tin substituting for silicon at the (211) twin boundary in C11b WSi2, solute swapped for a Si atom 2.5 Å from the plane of the boundary, one per 0.85 nm² of boundary area by r2SCAN meta-GGA (remark: not checked against measurements) -> segregation energy relative to a substitutional site in bulk WSi2 (negative = favorable segregation) -0.32 eV